{"compound": "BiCuSrTe", "space_group": "P4/nmm", "method": "DFT (PBE)", "net spin moment [μB per atom]": 0.0}
{"compound": "NH4SnCl3", "space_group": "Pnma", "method": "hybrid DFT (HSE06)", "computed direct band gap [eV]": 4.18}